Formula, Symmetry, Method, Enthalpy of formation [eV/atom]
HfZr2CN2, P3m1, AM05, -1.58